## Bi2 Hf3 V1 Zr3 in P31m, Zr-site Ti, 1-in-9 replacement
r2SCAN+SOC results
remark: doubtful: the cells may differ in a second way, such as a distortion that only some of them made, so their differences needn't come from the stated change
electronic density of states near the Fermi level (within about 0.4 eV): 0.737 states/eV per atom